DFT results

| Formula | System | Theory | Remark | Result |
|---|---|---|---|---|
| a-In–Ga–Zn–O with cation ratio In:Ga:Zn = 1:2:1 | O atom (bonded to 2 In and 2 Ga; 3.55 Å from the defect) at an O vacancy holding one H (charge +1; as H on metal; the missing O was bonded to 2 In, 1 Ga and 1 Zn; nearest metals Zn at 2.0 Å, In at 2.2 Å, In at 2.3 Å, Ga at 2.5 Å and In at 3.3 Å) | r2SCAN | not checked against measurements; a learned potential made the glass; without the cell's charged background, about 0.2 eV higher per unit of positive charge; with the core hole its sign may differ | initial-state O 1s core-level binding energy shift relative to the O average in the defect-free film 0.20 eV; O 1s binding energy shift in the initial-state approximation, relative to the same atom without the defect 0.07 eV |
| a-In–Ga–Zn–O with cation ratio In:Ga:Zn = 10:1:1 | O atom (of a hydroxyl; neighbours In at 2.23 Å (which has 6 O), In at 2.26 Å (6 O), In at 2.48 Å (6 O); H at 0.977 Å; 0.98 Å from the defect) at interstitial H (charge -1; as a hydroxyl; nearest metals In at 2.4 Å, In at 2.7 Å, In at 2.8 Å, Ga at 2.9 Å and In at 3.4 Å) | r2SCAN | not checked against measurements; a learned potential made the glass; the structure isn't a minimum in HSE06; it may ionize in a larger cell; metals trap two of the electrons, and in HSE06 such forms are almost never as stable as charge +1; includes a lasting rearrangement of the glass; without the cell's charged background, about 0.2 eV higher per unit of positive charge; with the core hole its sign may differ | initial-state O 1s core-level binding energy shift relative to the O average in the defect-free film 0.90 eV; O 1s binding energy shift in the initial-state approximation, relative to the same atom without the defect 1.22 eV |
| a-In–Ga–Zn–O with cation ratio In:Ga:Zn = 4:1:1 | O atom (bonded to 3 In; 2.83 Å from the defect) at an O vacancy (charge 0; the missing O was bonded to 2 In and 1 Ga; nearest metals In at 1.3 Å, In at 1.9 Å, Ga at 2.6 Å, Zn at 3.1 Å and In at 3.9 Å) | r2SCAN | not checked against measurements; a learned potential made the glass; with the core hole its sign may differ | initial-state O 1s core-level binding energy shift relative to the O average in the defect-free film -0.18 eV; O 1s binding energy shift in the initial-state approximation, relative to the same atom without the defect -0.16 eV |
| amorphous Ga-Zn oxide (Ga:Zn = 1:1) | O atom (bonded to 2 Ga and 1 Zn; 3.79 Å from the defect) at interstitial H (charge -1; as H on metal; nearest metals Zn at 1.6 Å, Zn at 1.7 Å, Ga at 2.8 Å, Ga at 3.3 Å and Zn at 3.4 Å) | r2SCAN | not checked against measurements; a learned potential made the glass; usually not the lowest form at this charge; includes a lasting rearrangement of the glass; without the cell's charged background, about 0.2 eV higher per unit of positive charge; with the core hole its sign may differ | initial-state O 1s core-level binding energy shift relative to the O average in the defect-free film 0.29 eV; O 1s binding energy shift in the initial-state approximation, relative to the same atom without the defect -0.03 eV |
| amorphous In-Zn mixed oxide with a molar In-to-Zn ratio of 2:1 | interstitial H (charge -1; with two electrons trapped on metals) | r2SCAN | not checked against measurements; a learned potential made the glass; without the cell's charged background, about 0.2 eV higher per unit of positive charge; with the core hole its sign may differ; most sites may ionize in a larger cell; some sites aren't minima in HSE06; most sites include a lasting rearrangement of the glass; most sites are probably less stable than at charge +1 | initial-state O 1s binding energy shift (averaged over non-hydroxyl O within 4 Å of the defect, relative to the same atoms in the defect-free structure, mean of 33 sites) -0.02 eV; initial-state ΔEB(O 1s) (mean for non-hydroxyl O within 4 Å of the defect, referenced to the same atoms in the defect-free cell, lowest of 33 sites) -0.21 eV; initial-state O 1s core-electron binding energy shift (ΔCEBE) from the same atoms in the defect-free host, averaged over non-hydroxyl O within 4 Å of the defect, maximum of 33 sites sampled 0.23 eV |
| amorphous In-Ga mixed oxide with a molar In-to-Ga ratio of 1:2 | O atom (bonded to 1 In and 2 Ga; 3.40 Å from the defect) at an O vacancy holding one H (charge -1; as H on metal; the missing O was bonded to 2 In and 1 Ga; nearest metals In at 1.9 Å, In at 1.9 Å, Ga at 1.9 Å, In at 3.3 Å and Ga at 3.5 Å) | r2SCAN | not checked against measurements; a learned potential made the glass; metals trap two of the electrons, and in HSE06 such forms are almost never as stable as charge +1; without the cell's charged background, about 0.2 eV higher per unit of positive charge; with the core hole its sign may differ | initial-state O 1s core-level binding energy shift relative to the O average in the defect-free film -0.53 eV; O 1s binding energy shift in the initial-state approximation, relative to the same atom without the defect -0.46 eV |
| amorphous Ga2O3 | O atom (bonded to 3 Ga; to 4 Ga without the defect; 1.97 Å from the defect) at an O vacancy (charge +2; the missing O was bonded to 3 Ga; nearest metals Ga at 1.9 Å, Ga at 1.9 Å, Ga at 2.0 Å, Ga at 3.1 Å and Ga at 3.2 Å) | r2SCAN | not checked against measurements; a learned potential made the glass; without the cell's charged background, about 0.2 eV higher per unit of positive charge; with the core hole its sign may differ | initial-state O 1s core-level binding energy shift relative to the O average in the defect-free film -0.14 eV; O 1s binding energy shift in the initial-state approximation, relative to the same atom without the defect 0.06 eV |
| amorphous In-Zn mixed oxide with a molar In-to-Zn ratio of 1:2 | O atom (bonded to 4 Zn; 3.05 Å from the defect) at an O vacancy (charge +2; the missing O was bonded to 2 In and 2 Zn; nearest metals Zn at 2.2 Å, In at 2.5 Å, Zn at 2.6 Å, In at 2.6 Å and Zn at 3.3 Å) | r2SCAN | not checked against measurements; a learned potential made the glass; without the cell's charged background, about 0.2 eV higher per unit of positive charge; with the core hole its sign may differ | initial-state O 1s core-level binding energy shift relative to the O average in the defect-free film 0.12 eV; O 1s binding energy shift in the initial-state approximation, relative to the same atom without the defect 0.41 eV |
| amorphous InGaZnO4 of low density (4.75 g/cm³) | O atom (bonded to 2 Ga and 1 Zn; to 2 Ga and 2 Zn without the defect; 3.39 Å from the defect) at two interstitial H from a split H2 (charge 0; as one H on metal and a hydroxyl; the metals nearest to either H are Zn at 1.6 Å, Ga at 2.5 Å, Zn at 2.5 Å, Ga at 3.2 Å and In at 3.7 Å) | r2SCAN | not checked against measurements; a learned potential made the glass; with the core hole its sign may differ | initial-state O 1s core-level binding energy shift relative to the O average in the defect-free film 0.15 eV; O 1s binding energy shift in the initial-state approximation, relative to the same atom without the defect 0.24 eV |
| amorphous Ga-Zn mixed oxide with a molar Ga-to-Zn ratio of 1:2 | O atom (bonded to 1 Ga and 2 Zn; 2.97 Å from the defect) at interstitial H (charge -1; as a hydroxyl; nearest metals Ga at 2.4 Å, Zn at 2.4 Å, Zn at 2.5 Å, Zn at 2.6 Å and Zn at 2.7 Å) | r2SCAN | not checked against measurements; a learned potential made the glass; metals trap two of the electrons, and in HSE06 such forms are almost never as stable as charge +1; without the cell's charged background, about 0.2 eV higher per unit of positive charge; with the core hole its sign may differ | initial-state O 1s core-level binding energy shift relative to the O average in the defect-free film -0.37 eV; O 1s binding energy shift in the initial-state approximation, relative to the same atom without the defect -0.17 eV |
| amorphous In-Ga-Zn oxide (In:Ga:Zn = 3:1:1) | O atom (bonded to 4 In; 3.25 Å from the defect) at an O vacancy with one H 2.2 Å away (charge -1; as H on metal; the missing O was bonded to 2 In and 1 Zn; the metals nearest to the vacant site are In at 1.6 Å, Zn at 1.7 Å, In at 2.4 Å, Ga at 3.3 Å and In at 3.5 Å) | r2SCAN | not checked against measurements; a learned potential made the glass; it may ionize in a larger cell; metals trap two of the electrons, and in HSE06 such forms are almost never as stable as charge +1; without the cell's charged background, about 0.2 eV higher per unit of positive charge; with the core hole its sign may differ | initial-state O 1s core-level binding energy shift relative to the O average in the defect-free film 0.06 eV; O 1s binding energy shift in the initial-state approximation, relative to the same atom without the defect -0.09 eV |
| amorphous Ga-Zn mixed oxide with a molar Ga-to-Zn ratio of 5:1 | O atom (bonded to 3 Ga; 2.52 Å from the defect) at an O vacancy holding one H (charge -1; as H on metal; the missing O was bonded to 3 Ga; nearest metals Ga at 1.9 Å, Ga at 2.0 Å, Ga at 2.5 Å, Ga at 2.9 Å and Zn at 3.0 Å) | r2SCAN | not checked against measurements; a learned potential made the glass; metals trap two of the electrons; includes a lasting rearrangement of the glass; without the cell's charged background, about 0.2 eV higher per unit of positive charge; with the core hole its sign may differ | initial-state O 1s core-level binding energy shift relative to the O average in the defect-free film -0.04 eV; O 1s binding energy shift in the initial-state approximation, relative to the same atom without the defect -0.25 eV |